{"formula": "Ag₃BiF₇ (silver bismuth fluoride)", "sg": "No. 8", "xc": "r²SCAN shifted to the HSE06 gap", "lowest photon energy with direct absorption coefficient α_dir ≥ 10 μm⁻¹ [eV]": 0.78, "ideal solar cell efficiency η (thickness L = 0.5 μm, direct absorption) [%]": 23.9}
{"formula": "Cs2PbNiCl6", "sg": "Fm-3m", "xc": "r²SCAN+U+rVV10 shifted to the HSE06 gap", "lowest photon energy with direct absorption coefficient α_dir ≥ 10 μm⁻¹ [eV]": 3.60, "α_direct at λ = 589 nm [per μm]": 0.00, "ideal solar cell efficiency η (thickness L = 0.5 μm, direct absorption) [%]": 1.3}
{"formula": "Cs2SrNiF6", "sg": "Fm-3m", "xc": "r²SCAN+U shifted to the HSE06 gap", "lowest photon energy with direct absorption coefficient α_dir ≥ 10 μm⁻¹ [eV]": 6.91, "α_direct at λ = 589 nm [per μm]": 0.00, "ideal solar cell efficiency η (thickness L = 0.5 μm, direct absorption) [%]": 0.0}
{"formula": "Fr₂RbAlCl₆ (francium rubidium aluminum chloride)", "sg": "No. 225", "xc": "r²SCAN+rVV10 shifted to the HSE06 gap", "lowest photon energy with direct absorption coefficient α_dir ≥ 10 μm⁻¹ [eV]": 7.27, "α_direct at λ = 589 nm [per μm]": 0.00, "ideal solar cell efficiency η (thickness L = 0.5 μm, direct absorption) [%]": 0.0}
{"formula": "MnAu2F8", "sg": "P-1", "xc": "r²SCAN+U+rVV10 shifted to the HSE06 gap", "lowest photon energy with direct absorption coefficient α_dir ≥ 10 μm⁻¹ [eV]": 1.30, "ideal solar cell efficiency η (thickness L = 0.5 μm, direct absorption) [%]": 32.8}
{"formula": "Cs₂PbCdBr₆ (cesium lead cadmium bromide)", "sg": "No. 225", "xc": "r²SCAN+rVV10 shifted to the HSE06 gap", "lowest photon energy with direct absorption coefficient α_dir ≥ 10 μm⁻¹ [eV]": 3.49, "α_direct at λ = 589 nm [per μm]": 0.00, "ideal solar cell efficiency η (thickness L = 0.5 μm, direct absorption) [%]": 0.9}
{"formula": "Rb₃SbSe₃", "sg": "No. 198", "xc": "r²SCAN+rVV10 shifted to the HSE06 gap", "lowest photon energy with direct absorption coefficient α_dir ≥ 10 μm⁻¹ [eV]": 3.19, "α_direct at λ = 589 nm [per μm]": 0.00, "ideal solar cell efficiency η (thickness L = 0.5 μm, direct absorption) [%]": 3.0}
{"formula": "vacancy-ordered double perovskite cesium tellurium chloride", "sg": "No. 225", "xc": "r²SCAN+rVV10 shifted to the HSE06 gap", "lowest photon energy with direct absorption coefficient α_dir ≥ 10 μm⁻¹ [eV]": 3.59, "α_direct at λ = 589 nm [per μm]": 0.00, "ideal solar cell efficiency η (thickness L = 0.5 μm, direct absorption) [%]": 1.1}
{"formula": "LaFeF₆ (lanthanum iron fluoride)", "sg": "No. 225", "xc": "r²SCAN+U shifted to the HSE06 gap", "lowest photon energy with direct absorption coefficient α_dir ≥ 10 μm⁻¹ [eV]": 6.55, "α_direct at λ = 589 nm [per μm]": 0.00, "ideal solar cell efficiency η (thickness L = 0.5 μm, direct absorption) [%]": 0.0}
{"formula": "PdF2-type nickel fluoride", "sg": "No. 205", "xc": "r²SCAN+U shifted to the HSE06 gap", "lowest photon energy with direct absorption coefficient α_dir ≥ 10 μm⁻¹ [eV]": 6.51, "α_direct at λ = 589 nm [per μm]": 0.00, "ideal solar cell efficiency η (thickness L = 0.5 μm, direct absorption) [%]": 0.0}
{"formula": "Au₂Se (gold selenide)", "sg": "No. 224", "xc": "r²SCAN+rVV10 shifted to the HSE06 gap", "lowest photon energy with direct absorption coefficient α_dir ≥ 10 μm⁻¹ [eV]": 3.69, "α_direct at λ = 589 nm [per μm]": 0.00, "ideal solar cell efficiency η (thickness L = 0.5 μm, direct absorption) [%]": 1.4}
{"formula": "RhSbF₆", "sg": "No. 225", "xc": "r²SCAN shifted to the HSE06 gap", "lowest photon energy with direct absorption coefficient α_dir ≥ 10 μm⁻¹ [eV]": 3.05, "α_direct at λ = 589 nm [per μm]": 0.00, "ideal solar cell efficiency η (thickness L = 0.5 μm, direct absorption) [%]": 4.8}